- nitrogen substituting for oxygen in amorphous InGaZnO4 generated with a cooling rate of 3 K/ps, at the position of a host O atom formerly bound to Ga (1.89 Å), Ga (1.89 Å) and Ga (1.92 Å): hybrid DFT (HSE06) (remark: a learned potential made the glass; not checked against measurements, and a related check on crystals missed; one site in one model) O vacancy filling energy relative to ½N2 (q = 0 empty, q = -1 filled, E_F at the CBM, negative if exothermic) -0.13 eV, O vacancy filling energy relative to ½N2 (q = +2 empty, q = -1 filled, E_F at the CBM, negative if exothermic) 1.46 eV